- V₂Ru₅Ge in Pbam: r2SCAN magnitude of the Ge quadrupole coupling constant 26.4 MHz, maximum germanium nuclear quadrupole resonance (NQR) frequency 4.40 MHz
- Ba₄ScNb₃O₁₂ in Im3̄m: r2SCAN quadrupole asymmetry parameter for niobium 0.00, magnitude of the Nb quadrupole coupling constant 62.0 MHz, maximum niobium nuclear quadrupole resonance (NQR) frequency 10.3 MHz
- BaAu₂SbAs in P2₁/m: r2SCAN+rVV10 magnitude of the Sb quadrupole coupling constant 93.3 MHz, maximum antimony nuclear quadrupole resonance (NQR) frequency 26.3 MHz, electric field gradient V_zz at As -12.9 ×10²¹ V/m², quadrupole asymmetry parameter for arsenic 0.31, magnitude of the As quadrupole coupling constant 97.3 MHz, maximum arsenic nuclear quadrupole resonance (NQR) frequency 49.4 MHz
- Rb₂SrTlSb₂ in Pmc2₁: r2SCAN+rVV10 E_form -0.66 eV atom⁻¹
- La₈Au₂C in C2/m: r2SCAN calculated fundamental gap including spin–orbit effects 0.00 eV
- Cu₂PdF₈ in C2/m: r2SCAN+U+rVV10 E_form -1.60 eV atom⁻¹
- Gd₂O₂Se in P6₃/mmc: r2SCAN Gd–O nearest-neighbor distance 2.32 angstrom, Gd–Se nearest-neighbor distance 3.01 angstrom
- IrIn6Sb2 in P-62m: r2SCAN+rVV10 wavelength of the reflectance dip 410 nm, reflectivity at the bottom of the spectral dip 61 %
- Yb8Cl17 in C2/c: r2SCAN 5d orbital population per Yb atom (occupied states) 0.9, occupied Yb 5d band center relative to the Fermi level -5.95 eV, 4f orbital population per Yb atom (occupied states) 13.8, occupied Yb 4f band center relative to the Fermi level -0.28 eV, 3p orbital population per Cl atom (occupied states) 5.4, occupied Cl 3p band center relative to the Fermi level -5.53 eV
- PtSnSe in Pca2₁: r2SCAN 4p orbital population per Se atom (occupied states) 4.4, DOS-weighted average of E − E_VBM over occupied Se 4p states -3.43 eV
- C12H12N4O4Zn in P-1: r2SCAN+rVV10 formation energy relative to the convex hull 365 meV atom⁻¹, E_coh 4.78 eV atom⁻¹, ρ 1.74 g/cm³
- Mg₄NiRh₅ in P4/mmm: r2SCAN hyperbolic spectral bandwidth Δ(ħω) 0.00 eV, mean imaginary part of the interband dielectric function from 800 to 2500 nm 35
- Pd₄InBi in C2/m: r2SCAN Pd 4d partial density of states at the Fermi level per eV per Pd atom 0.27, In 5s partial density of states at the Fermi level per eV per In atom 0.16, In 5p partial density of states at the Fermi level per eV per In atom 0.31, Bi 6s partial density of states at the Fermi level per eV per Bi atom 0.081, Bi 6p partial density of states at the Fermi level per eV per Bi atom 0.47
- CaMgPd₄Sn₂ in R3̄m: r2SCAN density of states at the Fermi level 0.36 per eV per atom
- chondrodite (Mg₅Si₂O₈F₂): r2SCAN valence-band separation E_v1 − E_v2 0.13 eV
- Ba₅Zn₂In in I4/mcm: r2SCAN G 8.0 GPa, E-modulus 20.9 GPa, Poisson's ratio σ 0.31, ρ 4.53 g/cm³, bulk modulus 17.8 GPa, elastic anisotropy (universal index) 0.50